First-principles data

## Na8As2Po (space group Immm)
r²SCAN+rVV10 results
E above hull: 17 meV per atom
cohesive energy: 2.24 eV per atom
density: 3.28 g/cm³
heat of formation with spin-orbit effects included: -0.616 eV per atom